DFT results

With PBEsol, we obtain for the (11-20) surface plane of rhombohedral SnCdAsSb [R3m] (6.7 Å slab) a surface energy of 0.50 J/m².